crystal & symmetry & case & method & remark & result \\
\hline
β-magnesium molybdate & - & phosphorus atom occupying a magnesium lattice site (P$_{\mathrm{Mg}}$) (site 1 of 2), 25% P doping & PBEsol+SOC & doubtful: differences from other cells or methods may come from unequal k-meshes, smearings or other settings & highest spin moment of any atom 0.660 μB \\
La$_{6}$In$_{2}$Au$_{10}$Ag$_{3}$Ga$_{9}$ & C2 & middle dopant pair & HSE03 & doubtful: it includes the strain energy of another functional's geometry & pair association energy (negative favors association) 0.170 eV \\
Ta$_{2}$Nb$_{4}$CN$_{5}$ & C2/m & - & MS-B86bl & doubtful: it includes the strain energy of another functional's geometry & formation energy per atom -0.93 eV per atom \\
MgRh$_{4}$Zn$_{2}$In & P4/mmm & neutral indium-on-zinc antisite (In$_{\mathrm{Zn}}$) (site 2 of 2), 32-atom cell, chemical potentials of the pure elements & optB88-vdW & doubtful: it includes the strain energy of another functional's geometry & formation energy E$_{f}$ 0.07 eV \\